Simulation summary

compound; symmetry; case; theory; remark; result
Zr2Ir3PtSi4; C222; Hf substituting for Zr, 1 in 6; optB88-vdW; doubtful: it includes the strain energy of another functional's geometry; energy of substitution 0.41 eV
SnZrTe₄; Imma; neutral tellurium vacancy (next to 2 Sn and 1 Zr), 24 atoms/cell; r²SCAN; -; "mean outward relaxation of the nearest neighbours around the defect 0.305 Å; maximum atomic displacement in the host lattice 0.462 Å"